Calculated properties

When an m-Hf0.5Zr0.5O2 (111) slab in vacuum (P21/c, 6 cation layers) (Hf and Zr in alternate planes, bare, doped with 1 La for Hf and 1 interstitial H per 49 Å² cell, dopants in the second cation layer) is calculated with one-shot HSE06 on r²SCAN+rVV10 orbitals and geometries (remark: the same calculation in r2SCAN+rVV10 missed its lab check), the seg. energy w.r.t. mid-film (negative means favorable) is -1.074 eV per La.
We ran PBEsol on r²SCAN+rVV10 geometries on a ferroelectric Pca2_1 ZrO2(001) film sandwiched between Mo(110) electrodes under short-circuit conditions (8 cation planes thick, bcc Mo strained to fit the film, abrupt single-domain model, polarization counted from cubic fluorite, with 1/2 O removed and 1/2 F added for each outermost cation at its top interface) (remark: not checked against measurements) and found that its ferroelectric modulation of the two-interface mean electron barrier (P↑ minus P↓) is 0.11 eV and its energy difference between the two polarisation directions (upward minus downward) is -0.15 J m-2.